DFT results

When the reaction 1/2 I2(g) → I(surface) on bare buckled-dimer Ge(100), p(2×2) cell, following iodine adsorption to 9.4 × 10¹⁴ cm⁻² (surface area of 1.28 nm² per cell) is calculated with RPBE//r2SCAN+rVV10 (remark: r2SCAN+rVV10 missed its lab check on metals; a rebuilt layer, which a real surface needn't reach), the coverage-averaged reaction energy, 0 → this coverage is -0.65 eV and the average reaction energy from 7.8 per nm² to this coverage is -0.25 eV.